{"compound": "TiF4/purge/SiH4/purge sequence for thermal ALD of TiSi2 on Si-terminated C49-TiSi2(021) (cell with a < c < b)", "system": "doses: 10 Pa for 2 s then 100 Pa for 10 s, with 5 s purges", "method": "a mean-field microkinetic model on RPBE//rev-vdW-DF2 (worse than guessing on published processes)", "remark": "this model missed its lab check; some by-products' volatility is assumed; no growth of TiSi2; that may be false, as this functional puts deposition too far uphill", "net Si growth per cycle (100 °C) [atoms/nm²]": 0.00, "net Ti growth per cycle (100 °C) [atoms/nm²]": 0.00, "net Si growth per cycle (200 °C) [atoms/nm²]": 0.00, "net Ti growth per cycle (200 °C) [atoms/nm²]": 0.00, "net Si growth per cycle (300 °C) [atoms/nm²]": 0.017, "net Ti growth per cycle (300 °C) [atoms/nm²]": 0.00}